Formula & Case & Functional & Remark & Peak cross-section of the O K-edge absorption (1st of 3 peaks) [Mb] & Peak cross-section of the O K-edge absorption (2nd of 3 peaks) [Mb] & Peak cross-section of the O K-edge absorption (3rd of 3 peaks) [Mb] \\
\hline
In-Ga-Zn oxide (amorphous, 2:1:3 metal atomic ratio) & O atom (neighbours In at 2.14 Å (which has 5 O), In at 2.24 Å (6 O), In at 2.26 Å (5 O), In at 2.30 Å (6 O)), defect-free, quenched sample 4, 1 eV broadening, energy scale calibrated to ZnO's measured peak & r2SCAN with half a core hole & not checked against measurements; a learned potential made the glass & 1.41 & 0.89 & 0.46 \\